Calculations on CeCa$_{2}$S$_{4}$ (space group Pbam, No. 55) with hybrid DFT (HSE06) yield a calculated minimum direct band gap of 2.36 eV, a calculated band gap with SOC of 2.14 eV and a calculated min. direct gap (incl. SOC) of 2.29 eV. Calculations on Rb3BiO3 (space group P213) with DFT (r2SCAN) yield a bulk-to-shear modulus ratio of 2.23, a longitudinal wave speed c$_{L}$ of 2.48 km/s, a S-wave velocity V$_{S}$ of 1.32 km/s, an average sound velocity of 1.47 km/s, a Debye temperature θ$_{D}$ of 151 K and a theoretical minimum κ$_{L}$ of 0.34 W/m·K. Calculations on Pt$_{5}$Pd$_{2}$Zr (space group I4/mmm, No. 139) with DFT (r2SCAN) yield an avg. Bader charge (Zr) of 1.96 e, an avg. Bader charge (Pd) of 0.07 e and an avg. Bader charge (Pt) of -0.42 e. With hybrid DFT (HSE06), we obtain for IrAgSrF$_{6}$ (space group P$\bar{3}$1c, No. 163) a calculated minimum direct band gap of 3.77 eV, a calculated band gap with SOC of 3.40 eV and a calculated min. direct gap (incl. SOC) of 3.40 eV. With DFT (r2SCAN), we obtain for Cu2S (space group P43212) a conduction-band density-of-states effective mass of 0.29 m0, an effective density of states at the conduction band edge at room temperature of 3.9e+18 cm⁻³, a gap to the next-higher conduction band of 0.21 eV, a m$_{h}$* of 1.8 m0, a hole DOS effective mass of 3.9 m0 and an effective density of states in the valence band at room temperature of 2e+20 cm⁻³. Experimentally, Cu2S (chalcocite, P21/c) has a hole mass of 1.5 m_e (approximate). Calculations on FeMn$_{3}$Se$_{6}$ (space group R3, No. 146) with DFT (r2SCAN) yield a mean Bader basin volume V$_{Bader}$ of Mn of 11.2 Å^3, a mean Bader basin volume V$_{Bader}$ of Fe of 11.2 Å^3 and a mean Bader basin volume V$_{Bader}$ of Se of 26.9 Å^3. With r2SCAN+rVV10, we obtain for RbNa2Sn2Cl7 (space group Imm2) a conduction-band density-of-states effective mass of 1.7 m0, an effective density of states at the conduction band edge at room temperature of 5.5e+19 cm⁻³, a gap to the next-higher conduction band of 0.24 eV, a m$_{h}$* of 0.51 m0, a hole DOS effective mass of 1.2 m0 and an effective density of states in the valence band at room temperature of 3.3e+19 cm⁻³. With DFT (r2SCAN), we obtain for BaPoB$_{2}$O$_{6}$ (space group R$\bar{3}$, No. 148) a B quadrupolar coupling constant C$_{Q}$ (absolute value) of 2.59 MHz, a highest B NQR frequency of 1.30 MHz, a V$_{zz}$(Po) of 7.08 ×10²¹ V/m², an asymmetry parameter η of the Po EFG tensor of 0.00, a V$_{zz}$(O) of -6.87 ×10²¹ V/m² and an asymmetry parameter η of the O EFG tensor of 0.94. Calculations on C$_{12}$H$_{18}$Cl$_{2}$N$_{2}$PdS (space group P$\bar{1}$, No. 2) with DFT (r2SCAN) yield a band gap E$_{g}$ neglecting spin-orbit coupling (r2SCAN) of 2.33 eV. Calculations on SnAu$_{3}$La$_{2}$ (space group Pmm2, No. 25) with DFT (r2SCAN) yield an ω$_{p}$ of 3.38 eV, an RMS Fermi velocity of 4.40 ×10⁵ m/s, a ρλ of 21.2 ×10⁻¹⁶ Ω m², a lowest plasma frequency ω$_{p}$ of 2.54 eV, a largest principal plasma frequency of 4.16 eV and a resistivity scaling figure of merit ρλ for the best axis of 14.8 ×10⁻¹⁶ Ω m². Calculations on RuTlTeO$_{6}$ (space group P312, No. 149) with r2SCAN shifted to the HSE06 gap yield a calculated blueshift of the absorption onset from the bandgap of 0.22 eV, a photon energy at which the direct absorption coefficient reaches 10 μm⁻¹ of 2.15 eV, a direct absorption coefficient at 589 nm of 7.6 per μm and an ideal solar cell efficiency for a 0.5 μm thick absorber with direct absorption only of 26.4 %. With DFT (r2SCAN), we obtain for LaMg2Al10 (space group Fmmm) a density of states at the Fermi level of 0.44 per eV per atom. With DFT (r2SCAN), we obtain for IrRhVTa (space group I$\bar{4}$m2, No. 119) a volume per atom of 14.8 Å3/atom. With DFT (r2SCAN), we obtain for Ta6Nb3Mo (space group P21/m) a ΔH$_{f}$ of -0.04 eV per atom. Calculations on Cr$_{11}$K$_{3}$S$_{18}$ (space group C2/m, No. 12) with DFT (r2SCAN) yield a conduction-band density-of-states effective mass of 3.5 m0, an effective density of states at the conduction band edge at room temperature of 1.7e+20 cm⁻³, an E(next same-spin CB) − E(lowest CB) of 0.00 eV, a m$_{h}$* of 9.2 m0, a hole DOS effective mass of 6.4 m0 and an effective density of states in the valence band at room temperature of 4e+20 cm⁻³. With hybrid DFT (HSE06), we obtain for CoK$_{3}$Br$_{5}$ (space group I4/mcm, No. 140) a calculated E$_{g}$ of 3.85 eV. With DFT (r2SCAN), we obtain for Ir$_{2}$LaP (space group P6$_{2}$22, No. 180) a mean Bader basin volume V$_{Bader}$ of La of 20.2 Å^3, a mean Bader basin volume V$_{Bader}$ of Ir of 19.9 Å^3 and a mean Bader basin volume V$_{Bader}$ of P of 15.3 Å^3. Calculations on GaPtV$_{4}$ (space group Cmc2$_{1}$, No. 36) with DFT (r2SCAN) yield a ΔH$_{f}$ of -0.35 eV per atom. With DFT (r2SCAN), we obtain for Zr2BBi (space group P63/mmc) a mean Bader basin volume V$_{Bader}$ of Zr of 15.0 Å^3, a mean Bader basin volume V$_{Bader}$ of B of 18.0 Å^3 and a mean Bader basin volume V$_{Bader}$ of Bi of 31.7 Å^3. With DFT (r2SCAN), we obtain for Sc$_{4}$AsSe$_{3}$ (space group Cmmm, No. 65) a Se 4p PDOS per atom integrated over occupied states of 4.8 and a centroid of the occupied Se 4p PDOS (E$_{F}$ = 0) of -5.11 eV. Calculations on Ta4CoNi (space group I422) with DFT (r2SCAN) yield an elastic shear modulus of 79.1 GPa, a Young's modulus E of 213 GPa, a lateral contraction ratio ν of 0.35, a density of 15.2 g/cc, a bulk modulus of 235 GPa and an elastic anisotropy index Aᵁ of 0.66. With r2SCAN+U, we obtain for Sr3Fe2VO9 (space group P-3m1) a density of states at the Fermi level of 0.081 per eV per atom. Calculations on HgCuF$_{3}$ (space group P$\bar{1}$, No. 2) with DFT (r2SCAN) yield a conduction-band density-of-states effective mass of 8.5 m0, an effective density of states at the conduction band edge at room temperature of 6.2e+20 cm⁻³, an E(next same-spin CB) − E(lowest CB) of 0.04 eV, a m$_{h}$* of 18 m0, a hole DOS effective mass of 13 m0 and an effective density of states in the valence band at room temperature of 1.1e+21 cm⁻³. With DFT (r2SCAN), we obtain for chi-Re$_{24}$Mo$_{5}$ an ω$_{p}$ of 1.87 eV, an RMS Fermi velocity of 1.50 ×10⁵ m/s and a ρλ of 23.8 ×10⁻¹⁶ Ω m². Calculations on Bi$_{2}$SnIn$_{2}$Ca (space group Pmc2$_{1}$, No. 26) with r2SCAN+rVV10 yield a width of the photon-energy range with hyperbolic dispersion of 0.00 eV and an avg. Im ε$_{inter}$ for λ from 800 to 2500 nm of 58. With DFT (r2SCAN), we obtain for K$_{5}$NbC$_{8}$N$_{8}$ (space group I$\bar{4}$, No. 82) a mean Bader basin volume V$_{Bader}$ of K of 21.0 Å^3, a mean Bader basin volume V$_{Bader}$ of Nb of 10.9 Å^3, a mean Bader basin volume V$_{Bader}$ of C of 10.8 Å^3 and a mean Bader basin volume V$_{Bader}$ of N of 22.4 Å^3. With r2SCAN+U shifted to the HSE06 gap, we obtain for 1:2 ordered perovskite Ta$_{2}$CoBa$_{3}$O$_{9}$ a photon energy at which the direct absorption coefficient reaches 1 μm⁻¹ of 4.15 eV, a calculated blueshift of the absorption onset from the bandgap of 0.45 eV, a photon energy at which the direct absorption coefficient reaches 10 μm⁻¹ of 5.01 eV, a direct absorption coefficient at 589 nm of 0.00 per μm and an ideal solar cell efficiency for a 0.5 μm thick absorber with direct absorption only of 0.0 %. With DFT (r2SCAN), we obtain for FeCr$_{4}$Nb$_{5}$ (space group P4/mmm, No. 123) an orbital-resolved DOS at E$_{F}$ for Nb 4d (eV⁻¹ per Nb atom) of 0.44, an orbital-resolved DOS at E$_{F}$ for Cr 3d (eV⁻¹ per Cr atom) of 0.86 and an orbital-resolved DOS at E$_{F}$ for Fe 3d (eV⁻¹ per Fe atom) of 0.37. Calculations on Ac2ONF (space group P3m1) with r2SCAN shifted to the HSE06 gap yield a refractive index for 589 nm light polarised normal to the c axis of 2.22 and an index of refraction along c at a wavelength of 589 nm of 2.33. Calculations on Ga$_{2}$Mg$_{3}$Ba$_{4}$ (space group C2/m, No. 12) with DFT (r2SCAN) yield a volume per atom of 36.4 Å3/atom. Calculations on Al$_{4}$Pt$_{3}$La$_{2}$Si$_{2}$ (space group Cmmm, No. 65) with DFT (r2SCAN) yield a calculated E$_{g}$ of 0.00 eV. Calculations on RhBa$_{8}$P$_{3}$I$_{4}$ (space group R$\bar{3}$m, No. 166) with r2SCAN+rVV10 yield a ΔH$_{f}$ of -1.53 eV per atom.